Simulation summary

- CH3NH adsorbed on the W(110) surface: rev-vdW-DF2 nearest surface W distance from adsorbate N 2.17 Å, largest C-H bond length inside the adsorbate 1.11 Å, d(C–N) in the adsorbate 1.48 Å, d(N–H) in the adsorbate 1.03 Å